Computed values

compound  space group  system  theory  remark  result  measured
CuAu-ordered In0.5Ga0.5P  No. 115  +1.2% biaxial strain in the (001) plane  GW (G0W0 from PBEsol)  -  calculated Eg^dir 1.529 eV  unstrained In0.5Ga0.5P (alloy, F-43m): band gap 1.9 eV (298 K, direct, random alloy (disordered Ga/In))
selenious anhydride  No. 26  -0.75% biaxial strain in the (100) plane  PBE0  -  calculated Eg^dir 6.208 eV; median optical transition energy 9.477 eV  -
TiAs2O6F2  No. 164  on the lattice of TiP2O6F2  evGW0@r²SCAN  -  calculated Eg^dir 5.754 eV  -
Hf3ZrS5Te3  No. 156  +2.4% biaxial strain in the (0001) plane  HSE06+D3(BJ)  -  calculated Eg^dir 0.801 eV  -
C5H4N2O2  No. 11  -3% uniaxial strain along [010]  HSE06+D3  -  calculated Eg^dir 4.388 eV; strain energy 0.859 meV atom⁻¹; stress along the uniaxial loading direction (positive for tension) -0.754 GPa  -
Pb3CdTe4  No. 166  -  GW (G0W0 from r²SCAN)  -  calculated Eg^dir 1.238 eV  -
C4H6Cl10Ge4  P-1  -  HSE06+D3  -  calculated Eg^dir 5.397 eV  -
CsInBiH  No. 156  +2% biaxial strain in the (0001) plane, other dimensions held  HSE06  doubtful  calculated Eg^dir 0.350 eV  -
SBN50  No. 10  -1.2% biaxial strain in the (100) plane  GGA-PBEsol  -  calculated Eg^dir 3.162 eV  unstrained Ba0.5Sr0.5Nb2O6 (alloy, P4bm): smallest direct gap 4.4 eV (photoelectrolysis quantum efficiency)
K4Ag3AuZr2S8  C2  +0.8% uniaxial strain along [001]  PBE0-1/3  -  calculated Eg^dir 3.880 eV  -
LiRhS2  No. 166  -  GW (G0W0 from r²SCAN)  -  calculated Eg^dir 1.823 eV  -
C6H5BrN2  No. 2  -  rev-vdW-DF2  -  calculated Eg^dir 1.877 eV  -
SnPtS3Se  No. 6  -  HSE06  -  calculated Eg^dir 2.032 eV; median optical transition energy 4.551 eV  -
CH3N3O2Se  No. 2  at 8 GPa  HSE06+D3(BJ)  -  calculated Eg^dir 4.972 eV  -
Zn4SeTe2S  Cm  -0.8% uniaxial strain along [001]  HSE06  -  calculated Eg^dir 1.868 eV; hole eff. mass (directional harmonic avg.) 0.330 m0; strain energy 0.413 meV atom⁻¹; stress along the uniaxial loading direction (positive for tension) -0.577 GPa  -
IrSF  No. 156  -  SCAN+rVV10  -  calculated Eg^dir 2.325 eV  -